atomic O adsorbed on Ru(0001) precovered with 2.0 CH2CHCHCH2 per nm², 1.02 nm² cell / RPBE//rev-vdW-DF2 (remark: the same calculation in rev-vdW-DF2 missed its lab check on clean surfaces) / formation energy (against H2O(g) and H2(g)): -0.13 eV / change in adsorption energy from the clean surface (positive if weaker): 0.05 eV